Calculated properties

compound, system, method, remark, result
amorphous HfO2 with 6.7 OH per nm², "reaction C7H5O2* + H* → PhCOOH at a full inhibitor layer of benzoic acid (bound by PhCOOH + OH* → C7H5O2* + H2O; 5.0 per nm²), 1.19 nm² cell", transition-state theory on ωB97M-V//r2SCAN+rVV10, r2SCAN+rVV10 missed its lab check on layers' densities and losses; one patch of a glass that a learned potential made, forward activation energy from the Arrhenius equation at 250 °C 0.92 eV; log10 of the forward rate constant in s⁻¹ at 250 °C 4.7; log10(k_rev/s⁻¹) at 250 °C 11.4; kB T² d ln k_des/dT for the gaseous product at 250 °C 1.21 eV; log10 of the desorption rate constant of the gaseous product in s⁻¹ at 250 °C 7.4
bare Cu(111), "reaction C2H5S* → C2H5* + S* at a full inhibitor layer of diethyl disulfide (bound by Et2S2 → 2 C2H5S*; 2.7 per nm²), 1.48 nm² cell", transition-state theory on r2SCAN+rVV10, this method missed its lab check on layers' densities and losses; with estimated vibrations, "forward activation energy from the Arrhenius equation at 250 °C 1.13 eV; common logarithm of the preexponential factor (in s⁻¹) of the forward rate constant at 250 °C 13.1; log10 of the forward rate constant in s⁻¹ at 250 °C 2.2; lg(rf / s⁻¹) per site, reverse reaction excluded, T = 250 °C 2.2"